DFT results

Sc3Rh2In4 (P-6), Al substituting for In (12-fold site), 1 in 12; optB88-vdW (remark: doubtful: it includes the strain energy of another functional's geometry); ΔE_sub: -0.55 eV
Ti2Rh4Ni2B (I4/mmm), (101) surface, 17.7 Å film; DFT-HSE06; WF: 5.23 eV
TiZr3Mg4O12 (P-1); optPBE-vdW; effective mass of electrons: 1.29 m_e
Zn5HgS4Te2 (R3), chlorine atom occupying a sulfur lattice site (site 1 of 2), substitution level 1/8; DFT-HSE06; calculated HOMO-LUMO energy gap ΔE_HL: 0.173 eV; net spin magnetic moment per cell: 1 μ_B; largest atomic spin magnetic moment: 0.307 μ_B